## BaC2MgO6 (R-3, No. 148)
HSE06 results
frequency of the lowest Γ-point optical mode (negative values denote imaginary frequencies): 45.27 cm-1